At the level of a mean-field microkinetic model on optB88-vdW//rev-vdW-DF2 (worse than guessing on published processes), thermal ALD of Ru on Ru(10-11) from RuCp2, then O2 (doses: 10 Pa for 2 s then 100 Pa for 10 s, with 5 s purges) (remark: this model missed its lab check; the model has no sink for the precursor's carbon, so any that stays limits growth; saturation is unsure, as dense layers rebuild the surface; no growth of Ru, with solid RuO2 favoured; that may be false, as this functional puts deposition too far uphill) shows a net growth per cycle of ruthenium at a deposition temperature of 100 °C of 0.00 atoms/nm².